monoclinic HfO2 (P21/c), H_{i}–F_{O} center, O sublattice position coordinated by 3 Hf atoms, mean separation 2.08 Å, total spin magnetization 1 μB (charge state +1), 0 μB (charge state 0), metastable state of the 0 defect by HISS (remark: one charge is never the lowest (negative U); a lower electronic state was found; the host also self-traps holes; such values missed their lab check) → vertical emission energy if radiative (hole capture at charge 0) 5.32 eV